DFT results

- In2Ga3BAs6 [Pm]: HSE (remark: doubtful: it includes the strain energy of another functional's geometry) ΔE_mix vs. Pm In₅BAs₆ and Pm Ga₅BAs₆ 18.35 meV atom⁻¹
- In4GaBAs6 [Pm]: GGA-PBEsol (remark: doubtful: the cell and its end members may not have kept one structure) ΔE_mix vs. Pm In₅BAs₆ and Pm Ga₅BAs₆ 11.00 meV atom⁻¹